First-principles data

compound, space group, theory, remark, ΔEf [eV atom⁻¹]
NbTiGeSi3, C2, DFT-r2SCAN, doubtful: it includes the strain energy of another functional's geometry, -0.45
AlYSe3, P63/mmc, PET-OMat-S+D3(BJ) (machine-learned potential), -, -1.24